{"compound": "wurtz-kesterite copper zinc silicon sulfide", "system": "+1.5% biaxial strain in the (001) plane", "method": "HSE06", "calculated direct gap E_g,dir [eV]": 2.955, "observed": "unstrained Cu2ZnSiS4 (wurtz-stannite, Pmn21): smallest direct gap = 3.32 eV (300 K)"}
{"compound": "Sc2AgC", "space_group": "R-3m", "method": "MACE-MPA-0 (machine-learned potential)", "lowest optical-branch frequency at the BZ center (negative for an imaginary mode) [cm⁻¹]": 69.01}
{"compound": "SrSnS2", "space_group": "Cm", "method": "r²SCAN", "conduction-band effective mass [m_0]": 0.19}
{"compound": "Li2BaSrSb2", "space_group": "P-4m2", "method": "LDA", "E_form [eV atom⁻¹]": -0.8}
{"compound": "LaAuSe2", "space_group": "C2/m", "system": "-2% biaxial strain in the (001) plane", "method": "r²SCAN", "static relative permittivity": 14}
{"compound": "ScLiGa2", "space_group": "R-3m", "method": "MS2", "N(E) within ~0.2 eV of E_F [states/eV per atom]": 0.345, "average electron speed at the Fermi level [10⁵ m/s]": 5.535}
{"compound": "TaTi2Ru3", "space_group": "P4/mmm", "method": "PET-OMAD-S (machine-learned potential)", "remark": "without LO-TO splitting", "ω_max(Γ) [cm⁻¹]": 331}
{"compound": "GaAl2P3", "space_group": "P3m1", "system": "+3% uniaxial strain along [0001], other dimensions held", "method": "HSE06@PBE", "calculated direct gap E_g,dir [eV]": 2.866}
{"compound": "β-beryllium oxide", "system": "+2.4% biaxial strain in the (100) plane, other dimensions held", "method": "Tersoff (force field)", "ΔE vs. the undeformed cell [meV/atom]": 14.23, "mean in-plane normal stress in the tension-positive convention [GPa]": 11.15}
{"compound": "PdPt3Ni4Ge2Si2", "space_group": "I4mm", "method": "r²SCAN", "E_form [eV atom⁻¹]": -0.5}
{"compound": "Ca2Au", "space_group": "I4/mmm", "method": "TM", "cell volume per atom [A^3/atom]": 29}
{"compound": "Ga6BAs7", "space_group": "R3m", "method": "r²SCAN", "ρ_calc [g/cm^3]": 5.267, "mean nearest-neighbor separation [Å]": 2.367, "a-axis length [Å]": 3.929, "lattice parameter c [Å]": 67.49, "⟨d_NN⟩ (Ga site, 4-fold coordination) [Å]": 2.429}
{"compound": "NbAuLi", "space_group": "Cmme", "method": "LDA", "cell volume per atom [A^3/atom]": 16}
{"compound": "K4IBrCl2F4", "space_group": "Amm2", "method": "SevenNet-0 (machine-learned potential)", "cell volume per atom [A^3/atom]": 25}
{"compound": "Hf2ZrTiS8", "space_group": "Pm", "method": "PET-OMAD-S+D3(BJ) (machine-learned potential)", "cell volume per atom [A^3/atom]": 20}
{"compound": "MgAg2SnSe4", "space_group": "I-42m", "method": "MACE-MPA-0 (machine-learned potential)", "lowest optical-branch frequency at the BZ center (negative for an imaginary mode) [cm⁻¹]": 37.63}
{"compound": "strontium thioaluminate (SrAl2S4)", "space_group": "I422", "system": "-1.6% biaxial strain in the (110) plane", "method": "r²SCAN", "static relative permittivity": 9}
{"compound": "AlB3P2Sb2", "space_group": "Cmm2", "method": "PBEsol", "compression modulus [GPa]": 104}
{"compound": "MgCd3O4", "space_group": "P-4m2", "method": "r2SCANh", "calculated energy band gap [eV]": 1.3}
{"compound": "BiMoN3", "space_group": "Cmcm", "system": "-2% biaxial strain in the (001) plane", "method": "HSE06", "lowest optical-branch frequency at the BZ center (negative for an imaginary mode) [cm⁻¹]": -45.07}
{"compound": "KNaTiF6", "space_group": "P312", "system": "+3% biaxial strain in the (10-10) plane, other dimensions held", "method": "PBEsol", "remark": "without LO-TO splitting", "ω_max(Γ) [cm⁻¹]": 575}
{"compound": "Zn4SnS5", "space_group": "I4/mmm", "method": "LDA", "cell volume per atom [A^3/atom]": 17}
{"compound": "Mg2CdZnTe4", "space_group": "P-4m2", "method": "PET-OMAD-S (machine-learned potential)", "lowest optical-branch frequency at the BZ center (negative for an imaginary mode) [cm⁻¹]": 31.91}
{"compound": "BeZn2CdS4", "space_group": "P-42m", "method": "PET-OMAD-S+D3(BJ) (machine-learned potential)", "c44 [GPa]": 43.94, "ν_VRH": 0.325, "longitudinal wave speed c_L in a polycrystal [km s⁻¹]": 5.379, "transverse elastic wave velocity in the polycrystal [km s⁻¹]": 2.740, "elastic-constant Debye temperature T_D [K]": 345.4}
{"compound": "BaPbPtO3", "space_group": "C2/m", "method": "MACE-MPA-0 (machine-learned potential)", "Voigt–Reuss–Hill shear modulus [GPa]": 30.12, "Young's modulus (Voigt–Reuss–Hill average) [GPa]": 78.93, "highest Γ-point phonon frequency of the simulation cell [cm⁻¹]": 489.3, "ν_VRH": 0.310, "longitudinal wave speed c_L in a polycrystal [km s⁻¹]": 3.443, "transverse elastic wave velocity in the polycrystal [km s⁻¹]": 1.805}
{"compound": "In4P3Sb", "space_group": "Pmm2", "method": "PET-MAD-S 1.6 (machine-learned potential)", "lowest optical-branch frequency at the BZ center (negative for an imaginary mode) [cm⁻¹]": 48.82}
{"compound": "CdSiS3", "space_group": "R-3", "method": "optPBE-vdW", "c13 [GPa]": 31.02, "c33 [GPa]": 103.8, "c44 [GPa]": 5.21, "ν_VRH": 0.381}
{"compound": "TiPd7", "space_group": "I4/mmm", "system": "+2.4% biaxial strain in the (100) plane", "method": "r²SCAN", "cell volume per atom [A^3/atom]": 15}
{"compound": "NbCo3", "space_group": "Fmmm", "method": "HSE06", "net magnetization [Bohr magnetons per atom]": 1.0, "observed": "NbCo3 (C15, Fd-3m): saturation moment per atom = 0.128 μB"}
{"compound": "ZnBeSe2", "space_group": "I-42d", "method": "LDA", "direction-averaged optical dielectric constant": 6.757, "mean long-wavelength refractive index": 2.599, "birefringence (n_e − n_o)": -0.036}
{"compound": "Al5P2As2Sb", "space_group": "I-4m2", "method": "PBEsol", "Voigt–Reuss–Hill shear modulus [GPa]": 38.83, "Young's modulus (Voigt–Reuss–Hill average) [GPa]": 98.93, "c11 [GPa]": 133.5, "c12 [GPa]": 31.05, "c13 [GPa]": 55.16}
{"compound": "La2PtCu", "space_group": "Amm2", "method": "PBEsol", "E_form [eV atom⁻¹]": -0.6}